Calculated properties

Ga4Al4NP7 [Cm] by DFT (r2SCAN) => lattice constant a 24.76 Å, lattice constant b 3.793 Å, lattice constant c 6.531 Å
In5As3S3 [#6], zinc-for-indium substitution (Zn_{In}) (next to 4 As), 1/15 substitution by DFT (r2SCAN) => lattice constant a 4.132 Å, lattice constant b 12.49 Å, lattice constant c 5.982 Å, mean distance from the doped site to its 4 nearest neighbours 2.453 Å, change in volume per atom -1.984 %
Ba3Pd2Ag7 [#166] by DFT (r2SCAN) => lattice constant a 5.808 Å, lattice constant c 28.73 Å, density 8.189 g/cm³, mean distance to the nearest neighbour 2.964 Å, shortest distance between two atoms 2.796 Å
Ga2AlN3 [#157], indium-for-gallium substitution (In_{Ga}) (site 1 of 2), 1/12 substitution by DFT (r2SCAN) => lattice constant a 5.499 Å, lattice constant c 5.158 Å, mean distance from the doped site to its 4 nearest neighbours 2.105 Å, change in volume per atom 1.886 %
BaLa4Mg [#123] by DFT (r2SCAN) => lattice constant a 3.865 Å, lattice constant c 15.50 Å, density 5.141 g/cm³, mean distance to the nearest neighbour 3.595 Å, mean distance from Ba to its 12 nearest neighbours 4.095 Å
AgCu2O4 [#15], nitrogen-for-oxygen substitution (N_{O}), 1/16 substitution by DFT (r2SCAN) => lattice constant a 7.684 Å, lattice constant b 10.04 Å, lattice constant c 5.455 Å, mean distance from the doped site to its 3 nearest neighbours 1.920 Å, change in volume per atom -0.832 %
stannite Ag2ZnSnTe4, cadmium-for-zinc substitution (Cd_{Zn}), 1/4 substitution by DFT (r2SCAN) => lattice constant a 6.323 Å, lattice constant c 13.05 Å, mean distance from the doped site to its 4 nearest neighbours 2.840 Å, change in volume per atom 1.352 %
Ca2Rh3P [#166], nickel-for-rhodium substitution (Ni_{Rh}), 1/12 substitution by DFT (r2SCAN) => lattice constant a 5.467 Å, lattice constant c 11.55 Å, mean distance from the doped site to its 12 nearest neighbours 2.814 Å, change in volume per atom -0.844 %
IrCo3Ni2 [#156] by DFT-PBEsol => lattice constant a 2.553 Å, lattice constant c 12.02 Å, density 11.90 g/cm³, mean distance to the nearest neighbour 2.445 Å, shortest distance between two atoms 2.414 Å
KF (potassium fluoride) [#221], bromine-for-fluorine substitution (Br_{F}), 1/16 substitution by hybrid DFT (HSE06) => lattice constant a 3.303 Å, mean distance from the doped site to its 8 nearest neighbours 3.080 Å, change in volume per atom 7.306 %
Hf2Ge [#140], lutetium-for-hafnium substitution (Lu_{Hf}), 1/16 substitution by DFT (r2SCAN) => lattice constant a 6.634 Å, lattice constant c 5.291 Å, mean distance from the doped site to its 15 nearest neighbours 3.234 Å, change in volume per atom 1.100 %
MgCd2Cu [#69] by DFT (r2SCAN) => lattice constant a 6.012 Å, lattice constant b 6.065 Å, lattice constant c 7.842 Å, density 7.263 g/cm³, mean distance to the nearest neighbour 2.899 Å, mean distance from Cd to its 12 nearest neighbours 2.939 Å